- rhombohedral Ba<sub>2</sub>PdSi [R3m, rhombohedral]: r²SCAN+rVV10 bulk modulus B 18 GPa
- monoclinic Ga<sub>4</sub>O<sub>8</sub>Sn [C2/m, monoclinic]: G₀W₀@r²SCAN (with r²SCAN's spin-orbit coupling added) calculated direct bandgap E<sub>g</sub>,dir (G0W0 with SOC) 4.85 eV, calculated energy difference between the lowest direct and fundamental quasiparticle gaps (G₀W₀ including spin–orbit coupling) 0.05 eV
- epsilon-nickel nitride(11-21) surface, non-spin-polarized: DFT (r2SCAN) E<sub>surf</sub> 1.73 J/m²
- cubic ReTiW<sub>2</sub>(211) surface [F-43m, cubic]: DFT (r2SCAN) E<sub>surf</sub> 3.56 J/m²